Simulation summary

[r2SCAN+rVV10] near-interface trivalent silicon (two Si back bonds, one O back bond), HfSiO4 on Si(001), 0.7 Å into the Si from interface 1, the upper (001) face of Si against HfSiO4, total charge 0, reaction: Si• + HF → Si-F + H (remark: one path at one site in one model; the released atom ends up bonded, not free; not checked against measurements): forward barrier height = 0.98 eV, activation energy for the reverse reaction, Ea,r = 1.82 eV, reaction energy ΔEr (EFS − EIS) = -0.85 eV
[rev-vdW-DF2] the reaction Ti(CH3)2Cp2* → Ti(CH3)2(Cp)* + (Cp)* on Si-terminated C54-TiSi2(111) precovered with 2.8 (Cp) per nm², 1.82 nm² cell (remark: this method missed its lab check on clean surfaces' barriers): energy barrier for the surface reaction from the adsorbed initial state = 2.18 eV, apparent activation energy relative to the gas-phase reactant = 1.43 eV, coverage-induced shift of the transition-state energy from its clean-surface value, both relative to the gas phase = 0.96 eV
[RPBE on r2SCAN geometries] Ni2Si (Pnma), vacancy-assisted potassium migration, replacing nickel, paired with a nickel vacancy, b the shortest and c the longest axis (remark: not checked against measurements; the host rearranges differently round the pair and the lone vacancy; in the lowest pair an atom of Si has filled the Ni vacancy and left its own site empty): vacancy–solute binding energy, positive for attraction = 0.74 eV
[RPBE//rev-vdW-DF2] adsorbed AlH2Cl on Al/Ru-terminated RuAl(110) (remark: the same calculation in rev-vdW-DF2 missed its lab check on binding energies): adsorption Gibbs free energy ΔG_ads(T, p) at T = 200 °C and p = 10 Pa, harmonic approximation = -2.07 eV, adsorption Gibbs free energy ΔG_ads(T, p) at T = 300 °C and p = 10 Pa, harmonic approximation = -1.82 eV, adsorption Gibbs free energy ΔG_ads(T, p) at T = 400 °C and p = 10 Pa, harmonic approximation = -1.58 eV
[r²SCAN] a-In–Ga–Zn–O with cation ratio In:Ga:Zn = 5:1:6, Zn atom (neighbours O at 1.92, 1.95, 2.05 and 2.12 Å; nearest metal Zn at 2.80 Å; 2.23 Å from the defect) at interstitial H (charge +1; as a hydroxyl; nearest metals Zn at 2.2 Å, In at 2.5 Å, Zn at 2.5 Å, In at 2.5 Å and In at 2.6 Å) (remark: such values missed their lab check; a learned potential made the glass): zinc-67 quadrupolar coupling C_Q = 28.7 MHz, asymmetry parameter of the nuclear quadrupole interaction = 0.38
[r²SCAN] CdSe (F-43m), in shear on (111) along [1-10], other stresses relaxed: Cd-Se bond length (most elongated bond of this type) under a shear strain of 17.5% = 2.669 Å, Cd-Se bond length (most elongated bond of this type) under a shear strain of 21% = 2.675 Å, Cd-Se bond length (most elongated bond of this type) under a shear strain of 24.5% = 2.681 Å, Cd-Se bond length (most elongated bond of this type) under a shear strain of 28% = 2.688 Å, Cd-Se bond length (most elongated bond of this type) under a shear strain of 31.5% = 2.697 Å, Cd-Se bond length (most elongated bond of this type) under a shear strain of 35% = 2.707 Å
[r2SCAN on r2SCAN+rVV10 geometries] Ir(111), with a quarter layer of O in fcc hollows (2×2), reacted TiI4 (split into I3Ti (on Ir and O) and I (on Ir)), coverage 0.98 per nm² (remark: other products may be lower): work function Φ of the adsorbate/substrate system = 5.61 eV
[ωB97X-D3(BJ)] post-reactive complex in the gas-phase abstraction reaction of TaBr5 with GeH3 to give TaBr4 and GeH3Br, 2S+1 = 2: entropy difference ΔS vs. free reactants (298 K, 1 bar) = -133.0 J/(mol K), Hirshfeld partial charge summed over the first reactant's atoms = -0.22 e, net spin population (α − β) on the first reactant moiety = 0.99